{"formula": "interstitial O in amorphous InGaZnO4 of low density (5.24 g/cm³)", "case": "at a site where it rests at charge 0 as a peroxide ion, with O bonded to Ga at 1.93 Å, Zn at 2.25 Å, In at 2.48 Å, and O bonded to Zn at 2.11 Å, In at 2.15 Å, Zn at 2.38 Å", "xc": "r2SCAN", "remark": "a learned potential made the glass; not checked against measurements, and a related check on crystals missed; a single hole may be bound too weakly; one site in one model; a lower form of another sort isn't counted", "effective U of the defect [eV]": -0.11}
{"formula": "an O vacancy near the interface of amorphous HfO2 on amorphous In3GaZn2O8", "case": "0.5 Å into the amorphous In3GaZn2O8 from interface 1, at a site bonded to 1 Ga + 1 Hf + 1 Zn", "xc": "HISS", "remark": "one site in one model; a lower structure may be missing; the same calculation in HSE06 missed its lab check", "U_eff = E(q+1) + E(q−1) − 2E(q) at q = +1 [eV]": -1.31}
{"formula": "amorphous indium gallium zinc oxide (In:Ga:Zn = 2:1:1 in atomic ratio) with interstitial oxygen", "case": "incorporated as peroxide when the defect charge is 0, one O forming bonds of 2.12 and 2.22 Å to In, the other of 2.01 Å to Zn and 2.16 Å to In", "xc": "r2SCAN", "remark": "a learned potential made the glass; not checked against measurements, and a related check on crystals missed; a single hole may be bound too weakly; one site in one model", "effective U of the defect [eV]": -0.73}
{"formula": "N on O's site in amorphous In-Ga oxide (In:Ga = 1:2)", "case": "at an O site originally bonded to Ga at 1.86 Å, Ga at 1.87 Å, Ga at 2.06 Å", "xc": "HISS", "remark": "a learned potential made the glass; not checked against measurements, and a related check on crystals missed; a single hole may be bound too weakly; one site in one model", "effective U of the defect [eV]": 0.60}
{"formula": "an interstitial O2 molecule in amorphous Ga-Zn oxide (Ga:Zn = 1:2)", "case": "at a site beside a void where it rests at charge 0 as a triplet O2 molecule, with O bonded to no metal, and O bonded to no metal", "xc": "HSE06 (relaxed in HSE06)", "remark": "a learned potential made the glass; not checked against measurements, and a related check on crystals missed; one site in one model; includes a lasting rearrangement of the glass", "effective U of the defect [eV]": -0.26}
{"formula": "N on O's site in amorphous Ga-Zn oxide (Ga:Zn = 2:1)", "case": "at an O site originally bonded to Ga at 1.81 Å, Ga at 1.88 Å, Zn at 1.99 Å", "xc": "DD-PBE0", "remark": "a learned potential made the glass; not checked against measurements, and a related check on crystals missed; a single hole may be bound too weakly; one site in one model", "effective U of the defect [eV]": 0.85}
{"formula": "near-interface O vacancy in interface model 2 of SiO₂ on Si(001)", "case": "2-coordinated site (all Si) in amorphous SiO₂, 2.5 Å away from interface 1", "xc": "HISS", "remark": "one site in one model; the same calculation in HSE06 missed its lab check", "U_eff = E(q+1) + E(q−1) − 2E(q) at q = +1 [eV]": -1.58}
{"formula": "amorphous indium gallium zinc oxide (In:Ga:Zn = 1:4:1 in atomic ratio) with interstitial oxygen", "case": "site relaxing to a peroxide at q = 0, first O: d(O–Ga) = 1.92, 1.95 Å, second O: d(O–Ga) = 2.03 Å, d(O–Zn) = 2.06 Å", "xc": "DD-PBE0", "remark": "a learned potential made the glass; not checked against measurements, and a related check on crystals missed; a single hole may be bound too weakly; one site in one model", "effective U of the defect [eV]": -0.60}